Computed values

At the transition-state theory on ωB97M-V//r2SCAN+rVV10 level, the reaction O-SiH2Me* + O3 → O-SiH2(OOOMe)* (oxidant's insertion; following O-H* + SiH3Me → O-SiH2Me* + H2; the grafted Si is bonded to one O of the surface) on α-cristobalite SiO2(101) with single silanols (one OH per surface Si) at 4.9 per nm² (lateral cell area of 1.63 nm²) (remark: not checked against measurements; a lower path may exist; one determinant describes ozone poorly) shows a log10(rate/s⁻¹) per free site from the gas at 1 Torr, 100 °C of -12.1, a log10(rate/s⁻¹) per free site from the gas at 1 Torr, 200 °C of -9.2, a log10(rate/s⁻¹) per free site from the gas at 1 Torr, 300 °C of -7.3, a log10(rate/s⁻¹) per free site from the gas at 1 Torr, 400 °C of -5.9, a base-10 logarithm of the rate constant (s⁻¹) at 100 °C, with the adsorbed state as the initial state of -5.2 and a base-10 logarithm of the rate constant (s⁻¹) at 200 °C, with the adsorbed state as the initial state of -1.7.